{"formula": "α-cristobalite SiO₂(101) surface with a single-silanol density of 4.9 nm⁻²", "case": "reaction O-Hf(C5H5)2Cl* + H2O → O-Hf(C5H5)2(OH)* + HCl (co-reactant's ligand exchange; following O-H* + HfCp2Cl2 → O-Hf(C5H5)2Cl* + HCl; the grafted Hf is bonded to one O of the surface), 1.63 nm² supercell", "xc": "r2SCAN+rVV10", "zero-point vibrational contribution to the activation energy out of the adsorbed precursor state [eV]": -0.20, "zero-point energy correction to the transition-state energy relative to the separated reactants [eV]": -0.08, "ZPE(adsorbed state before reaction) − ZPE(separated reactants) [eV]": 0.13, "change in zero-point energy from the separated reactants to the separated products [eV]": -0.04}